Calculated properties

Ta$_2$AsP (#26) by HSE => energy of formation -0.78 eV/atom
Ba$_3$Hf$_2$ZrO$_9$ (barium hafnium zirconium oxide) (#164) by GGA-PBEsol => energy of formation -3.41 eV/atom
Mg$_2$SiGe$_2$ (#8) by GGA-PBEsol => energy of formation 0.05 eV/atom
Co-Ni-Hg compound CoNiHg$_2$ (#123) by HSE (remark: not the ground state; doubtful) => energy of formation 0.10 eV/atom
WRu3Si4 (R3) by r2SCAN+D3(BJ) => energy of formation -0.53 eV/atom
SrCuH$_4$ (strontium copper hydride) (#140) by SevenNet-l3i5 (machine-learned potential) => energy of formation -0.12 eV/atom
Heusler MgNi2In (Fm-3m) by r²SCAN => energy of formation -0.18 eV/atom
Sc$_5$Y$_3$N$_8$ (scandium yttrium nitride) (#99) by optB88-vdW (remark: doubtful: it includes the strain energy of another functional's geometry) => energy of formation -2.06 eV/atom
BePb$_3$S$_3$Se (#160) by HSE (remark: doubtful: it includes the strain energy of another functional's geometry) => energy of formation -0.38 eV/atom
Zr$_2$N$_2$Se (#164) by GGA-PBEsol => energy of formation -1.76 eV/atom
Ca4Si2SeS7 (Pm) by GGA-PBEsol => energy of formation -1.53 eV/atom
NiAu5Pd2 (C222) by vdW-DF-cx (remark: doubtful: it includes the strain energy of another functional's geometry) => energy of formation 0.01 eV/atom
Pb6CdTe7 (I4/mmm) by MACE-MPA-0 (machine-learned potential) => energy of formation -0.41 eV/atom
Ta4WMoCu2 (Amm2, orthorhombic) by PET-OMAD-S (machine-learned potential) => energy of formation 0.01 eV/atom
HfPtZn2 (Fm-3m) by MACE-MPA-0 (machine-learned potential) => energy of formation -0.47 eV/atom
Pb$_2$Ge$_3$SeTe$_4$ (#44) by HSE => energy of formation -0.19 eV/atom